First-principles data

crystal & space group & case & functional & remark & result \\
\hline
TiSnS3Se & - & sheet, +3% biaxial strain in its plane & PBE & - & density of states within about 0.2 eV of the Fermi level 0.183 states/eV per atom; energy relative to the unstrained cell 9.506 meV/atom; mean in-plane stress, positive in tension 1.140 N/m \\
rock-salt AgF & Fm-3m & -1.2% uniaxial strain along [001] & LDA & doubtful & density of states within about 0.2 eV of the Fermi level 0.251 states/eV per atom \\
NiAs-type TiTe & P6$_3$/mmc & - & PBEsol & - & density of states within about 0.2 eV of the Fermi level 0.623 states/eV per atom \\
SrNi$_2$As$_2$ & P4/nmm & - & PBE & doubtful & density of states within about 0.2 eV of the Fermi level 0.615 states/eV per atom \\
HfZrTi2Si4 & Pm & - & r2SCAN+rVV10 & - & density of states within about 0.2 eV of the Fermi level 0.264 states/eV per atom \\
BaAl$_4$ & I4/mmm & ε_[001] = +1.5%, uniaxial & BLYP & - & density of states within about 0.2 eV of the Fermi level 0.278 states/eV per atom; energy relative to the unstrained cell 1.491 meV/atom; uniaxial stress, positive in tension 1.198 GPa \\
Ge$_2$SbGaTe$_5$ & P3m1 & - & rVV10 & - & density of states within about 0.2 eV of the Fermi level 0.288 states/eV per atom \\
TaNb3N4 & P-6m2 & - & LDA & - & density of states within about 0.2 eV of the Fermi level 0.194 states/eV per atom \\
CuZnS$_2$ & Pmc2$_1$ & ε_[100] = -0.75%, uniaxial & PBE & - & density of states within about 0.2 eV of the Fermi level 0.659 states/eV per atom; energy relative to the unstrained cell 0.193 meV/atom; uniaxial stress, positive in tension -0.473 GPa \\
SnPtCo$_2$O$_4$ & C2/m & +1.6% equibiaxial strain in (001), other strain components zero & PBEsol & - & density of states within about 0.2 eV of the Fermi level 0.266 states/eV per atom; mean in-plane stress, positive in tension 7.519 GPa \\
WTaSe$_2$Te$_2$ & P$\bar{6}$m2 & ε_[1$\bar{1}$00] = -0.8%, uniaxial & rev-vdW-DF2 & - & density of states within about 0.2 eV of the Fermi level 0.552 states/eV per atom; energy relative to the unstrained cell 0.726 meV/atom; uniaxial stress, positive in tension -1.070 GPa \\
Sr2TiTaO6 & P4/mmm & +1.5% uniaxial strain along [100] & WC & - & density of states within about 0.2 eV of the Fermi level 0.202 states/eV per atom; energy relative to the unstrained cell 2.874 meV/atom; uniaxial stress, positive in tension 4.799 GPa \\
Ni$_3$Te$_2$ & P2$_1$/m & - & PBEsol & - & density of states within about 0.2 eV of the Fermi level 0.816 states/eV per atom \\
InTe & Fm-3m & at 3 GPa & PBE+D3(BJ) & - & density of states within about 0.2 eV of the Fermi level 0.427 states/eV per atom \\
Cr3S4 & - & sheet, on the lattice of Cr3Se4 & PBEsol & - & density of states within about 0.2 eV of the Fermi level 0.499 states/eV per atom; spin polarisation near the Fermi level 94.45 %; largest spin moment on one atom 3.168 μB \\
Fe$_6$CoPt & P4/mmm & +1% equibiaxial strain in (001), other strain components zero & PBE & - & density of states within about 0.2 eV of the Fermi level 0.600 states/eV per atom; spin polarisation near the Fermi level -39.11 %; largest spin moment on one atom 2.772 μB \\
ZrNbF6 & Fm-3m & -3% biaxial strain in the (001) plane & PW91 & - & density of states within about 0.2 eV of the Fermi level 0.896 states/eV per atom \\
HfZr$_2$Ti$_2$N$_5$ & R3m & +1.5% equibiaxial strain in (0001), other strain components zero & PBEsol & - & density of states within about 0.2 eV of the Fermi level 0.391 states/eV per atom; mean in-plane stress, positive in tension 8.933 GPa \\
Al$_2$B$_2$N$_3$As & R3m & - & PBE+D4 & - & density of states within about 0.2 eV of the Fermi level 0.099 states/eV per atom \\
HfMoN$_2$ & P$\bar{3}$m1 & - & revPBE & - & density of states within about 0.2 eV of the Fermi level 0.267 states/eV per atom; mean Fermi velocity 3.920 10⁵ m/s \\
Cu$_6$GeGa & Pmm2 & at the lattice parameters of Cu$_6$SnGa & PBE & - & density of states within about 0.2 eV of the Fermi level 0.293 states/eV per atom \\
CsCl-type AuZn & - & P = 15 GPa & r2SCAN & - & density of states within about 0.2 eV of the Fermi level 0.213 states/eV per atom; mean Fermi velocity 16.10 10⁵ m/s \\
TaVN2 & Imm2 & -4.5% uniaxial strain along [010] & BLYP & doubtful & density of states within about 0.2 eV of the Fermi level 0.146 states/eV per atom \\
TaSTe & R3m & - & r2SCAN+rVV10 & - & density of states within about 0.2 eV of the Fermi level 0.848 states/eV per atom; mean Fermi velocity 2.462 10⁵ m/s \\